First-principles data

Ru3Rh (P-6m2, No. 187), -1% isotropic strain within the (0001) plane by DFT (PBEsol) => density of states within about 0.2 eV of the Fermi level 0.832 states/eV per atom, mean Fermi velocity 5.547 10⁵ m/s, energy relative to the unstrained cell 5.890 meV/atom, mean in-plane stress, positive in tension -7.273 GPa
Ag3Cu3Al2 (Pmm2, No. 25) by AM05 => density of states within about 0.2 eV of the Fermi level 0.314 states/eV per atom
ThCo2H2 (P6/mmm, No. 191) by MS2 => density of states within about 0.2 eV of the Fermi level 0.648 states/eV per atom
CuBSi (P6_3/mmc, No. 194) by DFT (PBEsol) => density of states within about 0.2 eV of the Fermi level 0.155 states/eV per atom
Mo2Nb2CN3 (P3m1, No. 156) by DFT (PBE) => density of states within about 0.2 eV of the Fermi level 0.336 states/eV per atom
RuAuGe2 (Pmn2_1, No. 31) by RPBE => density of states within about 0.2 eV of the Fermi level 0.320 states/eV per atom
ScBiFe2O6 (R3), no spin by LAK => density of states within about 0.2 eV of the Fermi level 0.659 states/eV per atom
TiCoAgAl (P4mm, No. 99) by DFT-LDA => density of states within about 0.2 eV of the Fermi level 0.913 states/eV per atom, mean Fermi velocity 2.552 10⁵ m/s, largest spin moment on one atom 0.000 μB